DFT results

Task: estimate the DFT (PBEsol) result for YPdBi2 (P4/nmm).
Answer: E_form -0.69 eV atom⁻¹

Task: estimate the DFT (PBEsol) result for CaZnS2 (Pmmn).
Answer: E_form -1.33 eV atom⁻¹

Q: What does r2SCAN meta-GGA give for RbNa2Bi (Fm-3m)?
A: The E_form is -0.50 eV atom⁻¹.

Q: What does PET-OMAD-S (machine-learned potential) give for Ag5Cu (Amm2)?
A: The E_form is 0.06 eV atom⁻¹.

Task: estimate the AM05 result for Ag2In2GaSn3 (C222) (remark: doubtful: it includes the strain energy of another functional's geometry).
Answer: E_form 0.07 eV atom⁻¹

Q: What does DFT-LDA give for TiSn4S5Se5 (Cm)?
A: The E_form is -0.56 eV atom⁻¹.

Task: estimate the r²SCAN+D3(BJ)-ATM result for Nb4AlGeC2 (P-6m2).
Answer: E_form -0.62 eV atom⁻¹

Q: What does HSE06 hybrid DFT give for Ge5S6 (C2/m) (remark: doubtful: it includes the strain energy of another functional's geometry)?
A: The E_form is -0.10 eV atom⁻¹.

Task: estimate the PET-MAD-S 1.6 (machine-learned potential) result for Ta3Au2 (I4/mmm).
Answer: E_form -0.17 eV atom⁻¹

Q: What does HSE06 hybrid DFT give for Fr4NaLi3Te4 (I-42m)?
A: The E_form is -1.12 eV atom⁻¹.

Q: What does rev-vdW-DF2 give for V2AgGa (P2_1/m) (remark: doubtful: it includes the strain energy of another functional's geometry)?
A: The E_form is -0.01 eV atom⁻¹.

Task: estimate the HSE06 hybrid DFT result for CoNi4Cu3 (P3m1) (remark: doubtful).
Answer: E_form -0.04 eV atom⁻¹

Q: What does MACE-MPA-0+D3(BJ) (machine-learned potential) give for Li2AgI3 (Cmc2_1)?
A: The E_form is -1.12 eV atom⁻¹.

Q: What does r2SCAN meta-GGA give for Hf2Zr7 (P-62m)?
A: The E_form is 0.02 eV atom⁻¹.

Task: estimate the r2SCAN meta-GGA result for Co2NiAl4 (R3m).
Answer: E_form -0.23 eV atom⁻¹

Q: What does DFT (PBEsol) give for Cu5O8 (F-43m)?
A: The E_form is -0.31 eV atom⁻¹.

Q: What does DFT-LDA give for Hf8FeCoZn2 (I4/mmm) (remark: doubtful: it includes the strain energy of another functional's geometry)?
A: The E_form is -0.20 eV atom⁻¹.

Task: estimate the SevenNet-l3i5 (machine-learned potential) result for IrPTe (Pmn2_1).
Answer: E_form -0.48 eV atom⁻¹

Task: estimate the rev-vdW-DF2 result for MgYCu2 (Fm-3m).
Answer: E_form -0.23 eV atom⁻¹

Q: What does r²SCAN+SOC give for Sr2PdAl (R3m) (remark: doubtful: it includes the strain energy of another functional's geometry)?
A: The E_form is -0.49 eV atom⁻¹.

Task: estimate the DFT (PBEsol) result for NaAsS2 (C2/c).
Answer: E_form -0.62 eV atom⁻¹

Task: estimate the SevenNet-0 (machine-learned potential) result for Zr3CoNi2Al3 (P-62m).
Answer: E_form -0.63 eV atom⁻¹

Task: estimate the vdW-DF2 result for NbVSb4 (Cm) (remark: doubtful: it includes the strain energy of another functional's geometry).
Answer: E_form 0.25 eV atom⁻¹

Q: What does HSE06 hybrid DFT give for Co4NiCu (P3m1)?
A: The E_form is -0.05 eV atom⁻¹.